Computed values

Task: estimate the ωB97M-V/SMD//B3LYP-D4 result for the aqueous cleavage of the Si-H bond of SiH3-H by water (3 further explicit waters, in pure water, direct path with no adduct) (remark: this method missed its lab check).
Answer: Gibbs energy of the reactant complex relative to the separated reactants (25 °C) 17.2 kJ/mol, Gibbs energy of the transition state relative to the separated reactants (Si-O forms, Si-H breaks and 4 H transfers, 25 °C) 130.1 kJ/mol and Gibbs energy of the product complex relative to the separated reactants (25 °C) -41.0 kJ/mol

Task: estimate the ωB97M-V/C-PCM//B3LYP-D4 result for the aqueous cleavage of the Si-N bond of Si(NH2)F2-NHSiH3 (a cluster model of silicon nitride) by HF (3 further explicit waters, etchant at 1 mol/L, associative path) (remark: this method missed its lab check).
Answer: Gibbs energy of the reactant complex relative to the separated reactants (25 °C) 30.9 kJ/mol, Gibbs energy of the first transition state relative to the separated reactants (Si-F forms and 4 H transfers, 25 °C) 42.8 kJ/mol, Gibbs energy of the first intermediate relative to the separated reactants (adduct, 25 °C) -42.9 kJ/mol, Gibbs energy of the second transition state relative to the separated reactants (Si-O forms, 25 °C) -17.8 kJ/mol, Gibbs energy of the second intermediate relative to the separated reactants (adduct, 25 °C) -28.0 kJ/mol and Gibbs energy of the third transition state relative to the separated reactants (3 H transfers, 25 °C) -7.3 kJ/mol